Calculated properties

HSE06 on r2SCAN geometries predicts that a Zn atom (bonded to 4 O; to 5 O without the defect; 3.55 Å from the defect) at an O vacancy (charge +2; the missing O was bonded to 1 In, 1 Ga and 1 Zn; nearest metals In at 1.7 Å, Zn at 2.1 Å, Zn at 3.0 Å, Ga at 3.1 Å and Ga at 3.4 Å) in InGaZnO4 (amorphous) (remark: such values missed their lab check; a learned potential made the glass; includes a lasting rearrangement of the glass) has a zinc-67 quadrupolar coupling C_Q of -25.5 MHz.